Computed values

| compound | space group | functional | result |
|---|---|---|---|
| LaHfAuAs3 | #11 | DFT (r2SCAN) | states at the Fermi level per eV per atom of its element (La 5d) 0.24; states at the Fermi level per eV per atom of its element (La 4f) 0.072; states at the Fermi level per eV per atom of its element (Hf 5d) 0.24; states at the Fermi level per eV per atom of its element (Au 5d) 0.15; states at the Fermi level per eV per atom of its element (As 4s) 0.007; states at the Fermi level per eV per atom of its element (As 4p) 0.38 |
| K4CeSm3S8 | #166 | r²SCAN+rVV10 shifted to the HSE06 gap | refractive index at long wavelengths 2.01; electronic permittivity 4.05; refractive index at 589 nm 2.07; birefringence at long wavelengths 0.094; birefringence at 589 nm 0.108; Abbe number 25 |
| La2Ni2Sn | #15 | DFT (r2SCAN) | computed band gap 0.0 eV |
| Cu2BeSiSe4 | I-42m | r²SCAN shifted to the HSE06 gap | refractive index at long wavelengths 2.69; electronic permittivity 7.23; refractive index at 589 nm 2.99; birefringence at long wavelengths 0.117; birefringence at 589 nm 0.158; onset of direct absorption at 1 per μm 1.80 eV |
| Ca2ZnPN | #11 | DFT (r2SCAN) | shear modulus 43.8 GPa; Young's modulus 109 GPa; Poisson ratio 0.24; density 3.38 g/cm³; hydrostatic bulk modulus 67.7 GPa; universal anisotropy index 0.40 |
| CrUS3 | Pnma | DFT (r2SCAN) | computed band gap with spin-orbit coupling 0.00 eV |
| TaReSi | #46 | DFT (r2SCAN) | volume 15 Å³/atom |
| La2PtCu | #26 | DFT (r2SCAN) | reflectance (450 nm) 40 %; reflectance (550 nm) 52 %; reflectance (633 nm) 53 %; reflectance (650 nm) 54 % |